Calculated properties

## ordered Ba0.5Sr0.5Au [P4/mmm]
HSE12s+SOC results
remark: doubtful
average Fermi velocity: 5.512 10⁵ m/s